First-principles data

crystal & symmetry & system & method & remark & net magnetic moment of the defect with charge 0 [Bohr magnetons] \\
\hline
monoclinic ZrO2 & P21/c & Si on Zr's site next to interstitial F & HSE06 & the host may rearrange around Si_Zr–F_i(0); Si_Zr–F_i can rearrange into a lower defect & 1 \\